Calculated properties

r2SCAN+rVV10 gives Cs₂PbI₂Br₂ (space group I4/mmm, tetragonal) (remark: or more) a mh* along the heaviest direction of 50 m_0.

r2SCAN+rVV10 predicts that lanthanum(III) iodide (LaI₃) (space group Cmcm, orthorhombic) has a mh* along the heaviest direction of 1.90 m_0, a VB1–VB2 splitting at the VBM of 0.43 eV, a smallest splitting between the lowest and next conduction bands near the conduction band minimum of 0.17 eV, a minimum splitting between the top two valence bands near the VBM of 0.33 eV, an abs(Ec↑ − Ec↓) of 0.00 eV and a depth of the highest opposite-spin valence state below the valence band maximum of 0.00 eV.

r2SCAN+rVV10 gives thallium indium sulfide-III a mh* along the heaviest direction of 2.22 m_0, a VB1–VB2 splitting at the VBM of 1.05 eV, a smallest splitting between the lowest and next conduction bands near the conduction band minimum of 1.06 eV, a minimum splitting between the top two valence bands near the VBM of 0.81 eV and a limited electron DOS mass of 0.49 m_0.

r²SCAN predicts that CaWO4 (space group I41/a) has a mh* along the heaviest direction of 18.62 m_0, a VB1–VB2 splitting at the VBM of 0.00 eV, a smallest splitting between the lowest and next conduction bands near the conduction band minimum of 0.16 eV, a minimum splitting between the top two valence bands near the VBM of 0.00 eV, a mean effective mass m* of the heavier charge carrier of 3.73 m_0 and an electron–hole mass asymmetry (larger mean mass divided by smaller) of 1.16.

r2SCAN+rVV10 gives Sn₃OS₂ (space group Cmcm, orthorhombic) (remark: or more) a mh* along the heaviest direction of 50 m_0.

r2SCAN+rVV10 predicts that SrThN₂ (space group R-3m, rhombohedral) has a mh* along the heaviest direction of 1.13 m_0, a VB1–VB2 splitting at the VBM of 0.12 eV, a smallest splitting between the lowest and next conduction bands near the conduction band minimum of 2.80 eV, a minimum splitting between the top two valence bands near the VBM of 0.05 eV and a limited electron DOS mass of 1.10 m_0.

r²SCAN predicts that lithium zinc antimonide (LiZnSb) (space group F-43m, cubic) has a mh* along the heaviest direction of 0.23 m_0, a VB1–VB2 splitting at the VBM of 0.00 eV, a smallest splitting between the lowest and next conduction bands near the conduction band minimum of 1.88 eV, a minimum splitting between the top two valence bands near the VBM of 0.00 eV, an abs(Ec↑ − Ec↓) of 0.00 eV and a depth of the highest opposite-spin valence state below the valence band maximum of 0.00 eV.

r²SCAN predicts that Ge₂TeI₂ (space group R-3m, rhombohedral) has a mh* along the heaviest direction of 1.05 m_0, a VB1–VB2 splitting at the VBM of 1.26 eV, a smallest splitting between the lowest and next conduction bands near the conduction band minimum of 0.00 eV, a minimum splitting between the top two valence bands near the VBM of 1.00 eV and an avg. in-plane mh* from r2SCAN of 0.30 m_0.

r²SCAN gives TaSbO₄ (space group C2/c, monoclinic) a mh* along the heaviest direction of 2.42 m_0, a VB1–VB2 splitting at the VBM of 0.49 eV, a smallest splitting between the lowest and next conduction bands near the conduction band minimum of 0.27 eV and a minimum splitting between the top two valence bands near the VBM of 0.39 eV.

r2SCAN+rVV10 gives LiCu₃HfTe₄ (space group P-43m, cubic) a mh* along the heaviest direction of 0.67 m_0, a VB1–VB2 splitting at the VBM of 0.00 eV, a smallest splitting between the lowest and next conduction bands near the conduction band minimum of 0.25 eV, a minimum splitting between the top two valence bands near the VBM of 0.00 eV and a complexity factor Nv*K* for electrons of 5.3.

r2SCAN+rVV10 predicts that InTeBr (space group P21/c) has a mh* along the heaviest direction of 2.09 m_0, a VB1–VB2 splitting at the VBM of 0.38 eV, a smallest splitting between the lowest and next conduction bands near the conduction band minimum of 0.00 eV, a minimum splitting between the top two valence bands near the VBM of 0.24 eV, a minimum in-plane hole mass mh* of 0.66 m_0 and a hole mass anisotropy ratio m*_max/m*_min in the layer plane of 3.2.

r2SCAN+rVV10 predicts that PbSe (space group Cmcm) has a mh* along the heaviest direction of 2.63 m_0, a VB1–VB2 splitting at the VBM of 0.79 eV, a smallest splitting between the lowest and next conduction bands near the conduction band minimum of 0.42 eV and a minimum splitting between the top two valence bands near the VBM of 0.12 eV. In the lab, PbSe (Fm-3m) shows a hole mass of 0.34 m_e (weighted average).